First-principles data

Within optB88-vdW//rev-vdW-DF2, cyclo[CCHCH2CH(O)CHCH]_ad + O_ad → cyclo[CCHCHCH(O)CHCH]_ad + OH_ad on the (10-15) surface of Ru (remark: the same calculation in rev-vdW-DF2 missed its lab check) is found to have an E_act vs. separately adsorbed reactants of 1.71 eV.

Within r²SCAN+rVV10//PBE0-D3(BJ), the gas-phase reaction Zn(C2H5)(dmap) → ZnH(C2H5) + CH3N(CH3)CH2C(CH3)O (dmap: 1-dimethylamino-2-propoxide) (remark: the same calculation in ωB97M-V missed its lab check on main-group barriers; the saddle lies below the separated products) is found to have an activation enthalpy of an individual reaction step at 298 K of 129.0 kJ/mol.

Within LAK on r²SCAN geometries, an In atom (bonded to 5 O; 3.24 Å from the defect) at an O vacancy (charge +2; the missing O was bonded to 1 In and 2 Ga; nearest metals Ga at 1.7 Å, Ga at 1.9 Å, In at 2.2 Å, In at 3.2 Å and Ga at 3.5 Å) in amorphous ternary oxide containing indium and gallium in a mole ratio of 1 to 2 (remark: such values missed their lab check, which had only other elements; a learned potential made the glass) is found to have a ¹¹⁵In quadrupolar coupling constant C_Q of 281 MHz.

Within r²SCAN+rVV10, the Cu_n cluster (n = 6) on Si(100)-(2×1) precovered with one OH + H pair per dimer, all OH on a single side of the dimer row (remark: this method missed its lab check; reactions weren't searched for, so a lower one may exist) is found to have an energy of the configuration with broken surface bonds relative to the lowest-energy intact one of -0.95 eV.